DFT results

formula	case	theory	remark	core-level Pt 4f7/2 binding-energy shift (relative to Pt bonded to 8 C in gaseous Pt(MeCp)Me3, after adding the adsorbate-free surface's work function) [eV]
uncovered, distorted (100) face of TaN in its cubic phase	Pt atom (bonded to 4 C, and to Ta of the surface) of intact adsorbed Pt(MeCp)Me3, adsorption density 0.65 nm⁻²	PBEsol ΔSCF on r2SCAN+rVV10 geometries	not checked against measurements; the thin slab distorts; the surface is metastable, as it has a lower form; partly dissociated, with a bond stretched by over 18%; the slab is probably too thin, so it may be 0.4 eV off; less sure for a transition metal in a compound	-2.47